- underdense amorphous InGaZnO4 of density 5.24 g/cm³, O atom (neighbours Ga at 1.83 Å (which has 3 O), Ga at 1.86 Å (5 O), Zn at 1.99 Å (5 O); 2.77 Å from the defect) at an O vacancy with one H 2.5 Å away (charge 0; as H on metal; the missing O was bonded to 1 Ga and 2 Zn; the metals nearest to the vacant site are Ga at 1.7 Å, Zn at 1.8 Å, Zn at 2.2 Å, Ga at 3.5 Å and Zn at 3.6 Å): HSE06 on r2SCAN geometries (remark: not checked against measurements; a learned potential made the glass; this form is never the stable one in HSE06) ¹⁷O Fermi contact term -38.1 MHz, smallest-magnitude principal value of the ¹⁷O hyperfine tensor -26.2 MHz, ¹⁷O hyperfine coupling Ayy (intermediate-magnitude principal value) -26.6 MHz, ¹⁷O hyperfine tensor eigenvalue of greatest magnitude -61.5 MHz
- non-crystalline Ga-Zn oxide of metal composition Ga:Zn = 2:1, O atom (neighbours Ga at 1.86 Å (which has 4 O), Ga at 1.89 Å (5 O), Ga at 1.99 Å (4 O); 2.48 Å from the defect) at an O vacancy (charge +1; the missing O was bonded to 2 Ga and 1 Zn; nearest metals Ga at 1.6 Å, Zn at 1.8 Å, Ga at 3.1 Å, Zn at 3.3 Å and Ga at 3.5 Å): HSE06 on r2SCAN geometries (remark: not checked against measurements; a learned potential made the glass; this form is never the stable one in HSE06) ¹⁷O Fermi contact term -134 MHz, smallest-magnitude principal value of the ¹⁷O hyperfine tensor -118 MHz, ¹⁷O hyperfine coupling Ayy (intermediate-magnitude principal value) -119 MHz, ¹⁷O hyperfine tensor eigenvalue of greatest magnitude -166 MHz
- amorphous 4:2:3 indium-gallium-zinc oxide, O atom (neighbours Ga at 1.84 Å (which has 3 O), In at 2.17 Å (6 O), In at 2.19 Å (6 O), Zn at 2.49 Å (5 O); 2.72 Å from the defect) at an O vacancy holding one H (charge 0; as H on metal; the missing O was bonded to 1 In, 1 Ga and 2 Zn; nearest metals Zn at 1.8 Å, Ga at 1.9 Å, Zn at 2.1 Å, In at 2.6 Å and Zn at 3.3 Å): LAK on r2SCAN geometries (remark: not checked against measurements; a learned potential made the glass; it may ionize in a larger cell; this form is never the stable one in HSE06) ¹⁷O Fermi contact term -74.1 MHz, smallest-magnitude principal value of the ¹⁷O hyperfine tensor -66.1 MHz, ¹⁷O hyperfine coupling Ayy (intermediate-magnitude principal value) -66.5 MHz, ¹⁷O hyperfine tensor eigenvalue of greatest magnitude -89.9 MHz
- amorphous 5:1:6 indium-gallium-zinc oxide, O atom (neighbours Zn at 2.05 Å (which has 4 O), In at 2.15 Å (6 O), In at 2.20 Å (5 O), In at 2.31 Å (5 O); 3.27 Å from the defect) at an O vacancy holding one H (charge 0; as H on metal; the missing O was bonded to 1 In, 1 Ga and 2 Zn; nearest metals Ga at 1.6 Å, In at 2.0 Å, Zn at 2.6 Å, Zn at 2.7 Å and Zn at 2.7 Å): HSE06 on r2SCAN geometries (remark: not checked against measurements; a learned potential made the glass; it may ionize in a larger cell; this form is never the stable one in HSE06) ¹⁷O Fermi contact term -59.7 MHz, smallest-magnitude principal value of the ¹⁷O hyperfine tensor -49.4 MHz, ¹⁷O hyperfine coupling Ayy (intermediate-magnitude principal value) -49.6 MHz, ¹⁷O hyperfine tensor eigenvalue of greatest magnitude -80.1 MHz
- non-crystalline Ga-Zn oxide of metal composition Ga:Zn = 1:5, O atom (neighbours Ga at 1.86 Å (which has 4 O), Zn at 1.99 Å (4 O), Zn at 1.99 Å (2 O), Zn at 2.14 Å (5 O); 3.02 Å from the defect) at an O vacancy holding one H (charge 0; as H on metal; the missing O was bonded to 2 Ga and 1 Zn; nearest metals Ga at 1.7 Å, Zn at 2.0 Å, Ga at 2.9 Å, Zn at 3.0 Å and Zn at 3.3 Å): HSE06 on r2SCAN geometries (remark: not checked against measurements; a learned potential made the glass; it may ionize in a larger cell; this form is never the stable one in HSE06) ¹⁷O Fermi contact term -74.2 MHz, smallest-magnitude principal value of the ¹⁷O hyperfine tensor -67.8 MHz, ¹⁷O hyperfine coupling Ayy (intermediate-magnitude principal value) -68.2 MHz, ¹⁷O hyperfine tensor eigenvalue of greatest magnitude -86.7 MHz
- amorphous 1:2:1 indium-gallium-zinc oxide, O atom (neighbours Ga at 1.89 Å (which has 4 O), In at 2.23 Å (4 O), In at 2.26 Å (5 O), In at 2.46 Å (5 O); 3.45 Å from the defect) at an O vacancy holding one H (charge 0; as H on metal; the missing O was bonded to 2 In and 1 Ga; nearest metals Ga at 2.0 Å, In at 2.1 Å, In at 2.2 Å, In at 3.2 Å and Zn at 3.3 Å): HSE06 on r2SCAN geometries (remark: not checked against measurements; a learned potential made the glass; it may ionize in a larger cell; this form is never the stable one in HSE06) ¹⁷O Fermi contact term -189 MHz, smallest-magnitude principal value of the ¹⁷O hyperfine tensor -171 MHz, ¹⁷O hyperfine coupling Ayy (intermediate-magnitude principal value) -173 MHz, ¹⁷O hyperfine tensor eigenvalue of greatest magnitude -223 MHz
- non-crystalline In-Ga oxide of metal composition In:Ga = 1:1, O atom (neighbours Ga at 1.82 Å (which has 4 O), Ga at 1.87 Å (4 O), In at 2.14 Å (5 O); 2.8 Å from the defect) at an O vacancy (charge +1; the missing O was bonded to 1 In and 2 Ga; nearest metals Ga at 1.6 Å, In at 2.1 Å, Ga at 2.8 Å, In at 3.4 Å and Ga at 3.5 Å): r2SCAN (remark: not checked against measurements; a learned potential made the glass) ¹⁷O Fermi contact term -46.4 MHz, smallest-magnitude principal value of the ¹⁷O hyperfine tensor -39.3 MHz, ¹⁷O hyperfine coupling Ayy (intermediate-magnitude principal value) -39.5 MHz, ¹⁷O hyperfine tensor eigenvalue of greatest magnitude -60.5 MHz
- amorphous In-Ga-Zn oxide (In:Ga:Zn = 2:3:1), O atom (neighbours Ga at 1.85 Å (which has 4 O), Ga at 1.85 Å (5 O), In at 2.12 Å (3 O); 4.66 Å from the defect) at an O vacancy holding one H (charge 0; as H on metal; the missing O was bonded to 1 In and 2 Ga; nearest metals Ga at 1.8 Å, Ga at 2.0 Å, In at 2.5 Å, In at 2.6 Å and Ga at 3.5 Å): LAK on r2SCAN geometries (remark: not checked against measurements; a learned potential made the glass; it may ionize in a larger cell; this form is never the stable one in HSE06) ¹⁷O Fermi contact term -85.0 MHz, smallest-magnitude principal value of the ¹⁷O hyperfine tensor -76.0 MHz, ¹⁷O hyperfine coupling Ayy (intermediate-magnitude principal value) -77.0 MHz, ¹⁷O hyperfine tensor eigenvalue of greatest magnitude -100 MHz
- amorphous 1:1:4 indium-gallium-zinc oxide, O atom (neighbours Zn at 1.95 Å (which has 4 O), Zn at 1.95 Å (4 O), Zn at 1.98 Å (3 O), Zn at 2.03 Å (4 O); 2.63 Å from the defect) at an O vacancy (charge +1; the missing O was bonded to 4 Zn; nearest metals Zn at 1.8 Å, Zn at 2.1 Å, Zn at 3.1 Å, Zn at 3.2 Å and In at 3.4 Å): LAK on r2SCAN geometries (remark: not checked against measurements; a learned potential made the glass; it may ionize in a larger cell; this form is never the stable one in HSE06) ¹⁷O Fermi contact term -78.3 MHz, smallest-magnitude principal value of the ¹⁷O hyperfine tensor -68.0 MHz, ¹⁷O hyperfine coupling Ayy (intermediate-magnitude principal value) -68.4 MHz, ¹⁷O hyperfine tensor eigenvalue of greatest magnitude -98.5 MHz